Computed values

Sr₂CaSi₂ (P4/mbm) / DFT (r2SCAN) / nearest neighbours (Si–Si): 2.40 Å / nearest neighbours (Ca–Si): 3.22 Å / nearest neighbours (Sr–Si): 3.31 Å
Al₆Ge₅ (R3̄c) / DFT (r2SCAN) / hole mass (in the ab plane): 0.27 m_e / hole mass (along c): 1.9 m_e